Task: estimate the DFT-r2SCAN result for TiW3N6 (space group P63/mcm).
Answer: visible light transmission (VLT) at 10 nm film thickness 42 %, localized surface plasmon resonance quality factor −ε$_1$/ε$_2$ at 633 nm 0.00, R at 633 nm 33 %, 633 nm reflectivity contrast between light polarizations 16 points, ⟨ε$_2$^inter⟩ (λ = 800–2500 nm) 9.7 and mean absorption cross section per unit volume of a small sphere in water at wavelengths from 700 to 1350 nm 4.8 μm² per μm³

Task: estimate the r²SCAN+D4 result for ZrTe3 (space group P21/m).
Answer: visible light transmission (VLT) at 10 nm film thickness 47 %, hyperbolic window width ΔE 0.25 eV, C* 3, lightness L* 67, a* (redness/greenness) 3 and CIELAB b* 1

Q: What does DFT-r2SCAN give for Ca2Al3Zr14N19 (space group P3m1)?
A: The visible light transmission (VLT) at 10 nm film thickness is 43 %, the localized surface plasmon resonance quality factor −ε$_1$/ε$_2$ at 800 nm is 0.00, the R at 800 nm is 57 % and the 800 nm reflectivity contrast between light polarizations is 15 points.

Task: estimate the r²SCAN+rVV10 result for SnBi$_4$Sb$_4$Se (space group I4, #79).
Answer: visible light transmission (VLT) at 10 nm film thickness 11 %, localized surface plasmon resonance quality factor −ε$_1$/ε$_2$ at 633 nm 0.60, R at 633 nm 81 %, 633 nm reflectivity contrast between light polarizations 13 points, ⟨ε$_2$^inter⟩ (λ = 800–2500 nm) 95.3 and mean absorption cross section per unit volume of a small sphere in water at wavelengths from 700 to 1350 nm 1.3 μm² per μm³

Task: estimate the DFT-r2SCAN result for PbBi$_6$S$_4$ (space group R-3m, #166).
Answer: visible light transmission (VLT) at 10 nm film thickness 25 %, localized surface plasmon resonance quality factor −ε$_1$/ε$_2$ at 633 nm 0.00, R at 633 nm 42 %, 633 nm reflectivity contrast between light polarizations 6 points, ⟨ε$_2$^inter⟩ (λ = 800–2500 nm) 11.1 and mean absorption cross section per unit volume of a small sphere in water at wavelengths from 700 to 1350 nm 3.3 μm² per μm³

Q: What does r²SCAN+rVV10 give for Hg4TeSeS2 (space group I-42m)?
A: The visible light transmission (VLT) at 10 nm film thickness is 47 %, the localized surface plasmon resonance quality factor −ε$_1$/ε$_2$ at 633 nm is 0.00, the R at 633 nm is 32 % and the 633 nm reflectivity contrast between light polarizations is 1 points.

Q: What does r²SCAN+D4 give for 1T-TiSe2 (space group P-3m1)?
A: The visible light transmission (VLT) at 10 nm film thickness is 55 %, the hyperbolic window width ΔE is 0.00 eV, the C* is 18, the lightness L* is 66, the a* (redness/greenness) is 15 and the CIELAB b* is 10.

Q: What does DFT-r2SCAN give for Be$_{12}$SiB$_6$ (space group Cm, #8)?
A: The visible light transmission (VLT) at 10 nm film thickness is 85 %, the localized surface plasmon resonance quality factor −ε$_1$/ε$_2$ at 633 nm is 1.64, the R at 633 nm is 65 %, the 633 nm reflectivity contrast between light polarizations is 8 points and the CIELAB a* − b* is 37.

Task: estimate the r²SCAN+rVV10 result for Cu$_2$Ge$_3$As$_2$Te$_2$ (space group Cmc2$_1$, #36).
Answer: visible light transmission (VLT) at 10 nm film thickness 30 %, localized surface plasmon resonance quality factor −ε$_1$/ε$_2$ at 1064 nm 0.00, R at 1064 nm 44 % and 1064 nm reflectivity contrast between light polarizations 3 points

Q: What does DFT-r2SCAN give for Y2C3 (space group I-43d)?
A: The visible light transmission (VLT) at 10 nm film thickness is 48 %, the localized surface plasmon resonance quality factor −ε$_1$/ε$_2$ at 633 nm is 0.97, the R at 633 nm is 67 %, the 633 nm reflectivity contrast between light polarizations is 0 points, the ⟨ε$_2$^inter⟩ (λ = 800–2500 nm) is 40.7 and the mean absorption cross section per unit volume of a small sphere in water at wavelengths from 700 to 1350 nm is 4.9 μm² per μm³.

Task: estimate the DFT-r2SCAN result for Sr$_3$Pd (space group Pnma, #62).
Answer: visible light transmission (VLT) at 10 nm film thickness 52 %